Compound  Case  Theory  Remark  ⁶⁷Zn C_Q [MHz]  Quadrupole asymmetry parameter η
amorphous InGaZnO4 (cooled at 3 K/ps)  Zn atom (bonded to 4 O; 3.65 Å from the defect) at interstitial H (charge -1; as a hydroxyl; nearest metals Zn at 2.5 Å, Ga at 2.7 Å, Ga at 2.8 Å, Zn at 2.8 Å and In at 2.9 Å)  r²SCAN  such values missed their lab check; a learned potential made the glass; metals trap two of the electrons, and in HSE06 such forms are almost never as stable as charge +1  -11.3  0.36